{"compound": "CsZnCdBO3Cl2", "space_group": "R3", "method": "LDA", "mean atomic volume [A^3/atom]": 23.4}
{"compound": "MgZr2Au3", "space_group": "P4/mmm", "method": "r²SCAN+rVV10", "enthalpy of formation [eV per atom]": -0.56}